First-principles data

Within rev-vdW-DF2//r2SCAN+rVV10, tetrakis(dimethylamido)hafnium adsorbed on a full inhibitor layer of aniline (bound by aniline → C6H6N* + H*; 1.7 per nm²) on bare amorphous HfO2 (1.19 nm² cell) (remark: not checked against measurements; one patch of a glass that a learned potential made) is found to have a molecular adsorption energy (negative if bound) of -1.42 eV.